With ωB97M-V/SMD//B3LYP-D4 with 12 explicit outer waters, we obtain for the reaction [Zn(SO4)(H2O)5](aq) ⇌ [Zn(SO4)(OH)(H2O)4]⁻(aq) + H⁺(aq) (ligand, in any protonation state: sulfate) (remark: this method missed its lab check; the method's mean absolute error on like measurements is 1.6 log units) a pKa value at 25 °C of 7.8 and a Δ_rG° at 25 °C of 44.3 kJ/mol.
Calculations on the aqueous cleavage of the Ge-S bond of Ge(OH)3-SGeH3 (a cluster model of sulfur-passivated germanium) by HCl (associative reaction path, 1 M etchant as a preformed complex, 3 added explicit waters) with ωB97M-V/SMD//B3LYP-D4 (remark: this method missed its lab check; in ωB97M-V/SMD it lies below a neighboring minimum, so is no barrier from that side) yield a ΔG‡(TS2) with respect to the separated reactants for Ge–S bond scission at 25 °C of 66.5 kJ/mol.
With HSE06-D3//r²SCAN+rVV10, we obtain for the H2Se/Ge(100) adsorption system, bare p(2×2) substrate with buckled dimers (molecular adsorbate, areal density 0.78 nm⁻²) (remark: the same calculation in r2SCAN+rVV10 missed its lab check; at best metastable, as a reacted form is lower in r2SCAN+rVV10) an energy of adsorption, negative when adsorption is favorable of -0.96 eV.
With CCSD(T)//PBE0-D3(BJ), we obtain for the gas-phase reaction CH2CHNCH2 → CH2CH + CH2N (remark: not checked against measurements) a reaction enthalpy at 298 K of 364.0 kJ/mol.
With r²SCAN+rVV10, we obtain for the removal of one surface atom as SiCl(g) on Si0.5Ge0.5(100), with OH on each dimer's Si and H on its Ge, on alternate sides of the row, after replacing 1.6 OH per nm² by Cl (1.23 nm² surface cell) (remark: not checked against measurements; an upper bound; one random arrangement of the alloy) a minimum removal energy over the sites sampled, any ligands coming from the surface of 6.11 eV.
Calculations on a metal with a share of the trapped electrons at an O vacancy (charge 0) in a-InGaZnO4 cooled at a rate of 3 × 10¹² K/s with HSE06 ΔSCF on r²SCAN geometries (remark: not checked against measurements; a learned potential made the glass; some sites may ionize in a larger cell; some sites include a lasting rearrangement of the glass) yield an average In 3d binding energy shift for 18 sites occupied by In, with respect to the In average in the defect-free film of -0.41 eV, a ΔE_B(In 3d) relative to the In average in the defect-free film (minimum of 18 In sites) of -0.91 eV, a shift in In 3d core-electron binding energy (ΔCEBE) from the In average of the film without defects, maximum of 18 indium sites of -0.02 eV, an In 3d ΔBE spread (1σ over the 18 selected sites that are In) of 0.31 eV, a mean shift in In 3d core-electron binding energy (ΔCEBE) across the 8 sites whose first coordination shell is 4 O, measured from the In average in the defect-free film of -0.35 eV and a mean shift in In 3d core-electron binding energy (ΔCEBE) across the 8 sites whose first coordination shell is 5 O, measured from the In average in the defect-free film of -0.51 eV.
With ωB97M-V//ωB97X-D3(BJ), we obtain for the gas-phase dissociation GeCl2(OMe2)⁻ (in loosely held pieces) → GeCl2⁻ + Me2O (remark: not checked against measurements) an energy of dissociation at 0 K of 0.28 eV.
With harmonic transition-state theory on rev-vdW-DF2, we obtain for SiH2F* → SiH2* + F* on the Si-terminated (10-11) surface of hexagonal MoSi2 (remark: this method missed its lab check on barriers; the surface itself rearranges; further bonds break past the saddle) a log10 of the backward rate constant in site⁻¹ s⁻¹ at 300 °C and unit coverages of 9.8.
With LAK on r²SCAN geometries, we obtain for an O atom (bonded to 4 In at 2.16 to 2.29 Å) in amorphous In-Ga-Zn oxide (In:Ga:Zn = 3:1:1) (defect-free, quenched sample 4) (remark: such values missed their lab check; a learned potential made the glass) a ¹⁷O QCC (C_Q) of 1.78 MHz.
With PBEsol ΔSCF on r²SCAN+rVV10 geometries, we obtain for an N atom (bonded to 2 C and Hf) of intact adsorbed Hf(NEtMe)4 on hydroxylated monoclinic HfO2(-111) surface (2.3 terminal OH/nm², 2.3 bridging OH/nm²) (coverage 0.76 × 10¹⁴ cm⁻²) (remark: its lab check passed, but had no case like this) a N 1s BE (vs. E_vac of the adsorbate-free surface, one-point calibration to experiment) of 402.51 eV.
With harmonic transition-state theory on optB88-vdW//rev-vdW-DF2, we obtain for the reaction Ru(acac)3* → Ru(CH3C(O)CHC(CH2)O)(acac)2* + H* on Ru(0001) precovered with 0.6 acac per nm² (1.59 nm² cell, acac: acetylacetonate) (remark: the same calculation in rev-vdW-DF2 missed its lab check on clean surfaces' barriers; may be too fast, as any rise to the separated fragments isn't counted) a log10 of the rate constant of the forward reaction in s⁻¹ at 200 °C of 11.4, a log10 of the rate constant of the forward reaction in s⁻¹ at 300 °C of 11.7 and a log10 of the rate constant of the forward reaction in s⁻¹ at 400 °C of 11.9.
Calculations on a Ga dangling bond (backed by three N) near the interface of SiO2 on the polar faces of Al0.25Ga0.75N (0.6 Å into the Al0.25Ga0.75N from interface 1, the metal face, (0001), of Al0.25Ga0.75N against SiO2, total charge 0, reaction: Ga• + H2O → Ga-OH + H) with RPBE (remark: one path at one site in one model; the released atom ends up bonded, not free; may include a change elsewhere in the stack; not checked against measurements) yield a relative energy of the transition state (zero: separated neutral dangling bond and H2O gas molecule) of 0.96 eV.
With r²SCAN with half a core hole, we obtain for an O atom (neighbours In at 2.17 Å (which has 4 O), In at 2.20 Å (6 O), In at 2.21 Å (5 O), In at 2.42 Å (5 O); 2.63 Å from the defect) at an O vacancy (charge 0; the missing O was bonded to 3 In; nearest metals In at 1.8 Å, In at 2.2 Å, In at 2.3 Å, In at 2.8 Å and Ga at 3.8 Å) in amorphous indium gallium oxide with an atomic In:Ga ratio of 3:1 (broadening width 1 eV, energies corrected to reproduce the experimental peak in ZnO) (remark: such values missed their lab check; a learned potential made the glass) an O K-edge onset energy (σ = 0.25 Mb) of 530.57 eV, an O K-edge XAS centroid (528–548 eV) of 537.70 eV, an O K-edge XAS peak position (1st of 4 peaks) of 532.9 eV, an O K-edge XAS peak position (peak 2 of 4) of 534.8 eV, an energy of the 3rd of 4 absorption maxima at the oxygen K edge of 538.0 eV and a X-ray absorption peak energy E_p (O K edge, 4th of 4 peaks) of 544.3 eV.
With r²SCAN with HSE06 band edges, we obtain for P on Dy's site in Dy2O3 in Ia-3 (on the 8a site with 6 O neighbours at a mean 2.28 Å, with chemical potentials relative to the elements of 0 eV for P and 0 eV for Dy) (remark: the guest's 4f shell is frozen; not checked against measurements) a formation energy E_f of the defect with charge +2 for a Fermi level at the top of the valence band of 0.33 eV, a formation energy E_f of the defect with charge +1 for a Fermi level at the top of the valence band of 4.09 eV, a formation energy E_f of the defect with charge 0 for a Fermi level at the top of the valence band of 6.80 eV and a formation energy with the Fermi level at midgap of 5.78 eV.
With DD-r²SCAN, we obtain for Ga on P's site in zinc-blende InP in F-43m (net spin 3 μB at charge +1 and 2 μB at charge 0) (remark: the same atoms are lower as another defect; the spin is unsure; such values missed their lab check) an emission linewidth at 0 K for electron capture by the +1 charge state of 0.17 eV and a free-to-bound emission linewidth at 0 K (hole capture in charge state 0) of 0.15 eV.
With DFT-HSE06, we obtain for interstitial H in cubic BAs in F-43m (in its lowest form at each charge) (remark: not checked against measurements) a minimum principal component of the elastic dipole tensor, charge state -1, Fermi level at the valence band maximum (positive for expansion) of 3.4 eV, an intermediate principal value of the elastic dipole tensor (positive = expansive) for charge state -1, Fermi level at the VBM of 3.4 eV and a highest elastic dipole principal value for the defect with charge -1, Fermi level at the top of the valence band (expansion positive) of 10.6 eV.
With scalar-relativistic MP2, we obtain for a pair of neutral Ca and Mn atoms in vacuum (lowest electronic state found, relative to the separated-atom limit) (remark: not checked against measurements; less sure, as one determinant describes the pair poorly) an interatomic potential energy U(r) at r = 1.8 Å of 5.444 eV, an interatomic potential energy U(r) at r = 2 Å of 4.288 eV, an interatomic potential energy U(r) at r = 2.2 Å of 2.507 eV, an interatomic potential energy U(r) at r = 2.4 Å of 2.081 eV, an interatomic potential energy U(r) at r = 2.6 Å of 1.435 eV and an interatomic potential energy U(r) at r = 2.8 Å of 1.077 eV.
Calculations on substitutional Er on the Sn site in rutile SnO2 with DFT-HSE06 (remark: a lower state may be missing; a charge may not be stable; the carriers may be the host's own; a further charge may be stable; not checked against measurements) yield a most positive stable charge state of 1 e.
With RPBE//r²SCAN+rVV10, we obtain for the reaction thiophene → C4H3S* + H* (by C-H scission) on bare Cu(111) (0.88 nm² cell) (remark: not checked against measurements) a reaction energy from the separated reactants to the adsorbed products, with the surface annealed of 1.03 eV.
Calculations on D022-Ga3Ti in I4/mmm with RPBE (remark: not checked against measurements) yield a ballistic conductance per unit area across the (001) plane of 0.474 ×10¹⁵ S/m², a ballistic conductance per unit area across the (100) plane of 0.531 ×10¹⁵ S/m², a ballistic conductance per unit area across the (110) plane of 0.483 ×10¹⁵ S/m², a ballistic conductance per unit area across the (101) plane of 0.531 ×10¹⁵ S/m², a ballistic conductance per unit area across the (111) plane of 0.488 ×10¹⁵ S/m² and a mean ballistic G/A, averaged over all planes of 0.506 ×10¹⁵ S/m².
Calculations on H_O in a-GaZnO (Ga:Zn = 1:1) (one H–Ga bond (1.63 Å) and one H–Zn bond (1.88 Å), first O neighbour of H at 2.82 Å, defect in the -1 charge state) with DFT-r2SCAN (remark: a learned potential made the glass; this method's wavenumbers just missed their lab check) yield a highest H vibrational frequency in the harmonic approximation of 1605 1/cm and a Bader charge of the hydrogen atom of -0.45 e.
With DFT-r2SCAN, we obtain for CuYAs2 in P4/nmm (relaxed using the r2SCAN functional) a ρλ along the a axis at constant λ of 14.0 ×10⁻¹⁶ Ω m², a resistivity–mean free path product for transport along c, constant-λ approximation of 314 ×10⁻¹⁶ Ω m² and a product of bulk resistivity and electron mean free path ρ_0λ (constant λ, conductivity averaged over directions) of 20.5 ×10⁻¹⁶ Ω m².
With DFT-r2SCAN, we obtain for the antiphase domain boundary on (110) in InAs in F-43m (after in-plane rigid-body translation from the ideal structure, 3% compressive strain normal to the plane, including work against the constant stress) a dilatation normal to the fault plane of 0.032 Å.
Calculations on a free-standing (100) film of 8 cation layers cut from anatase (I41/amd) TiO2 (2×1 cell, with 2 H2O taken up on each face per 72 Å² cell) with PBEsol on r²SCAN+rVV10 geometries (remark: the same calculation in r2SCAN+rVV10 missed its lab check) yield a surface energy γ (mean of both faces, relative to the crystal and free H2O at 0 K) of 0.34 J/m^2 and an adsorption energy per H2O relative to the bare film (negative if favorable) of -0.801 eV.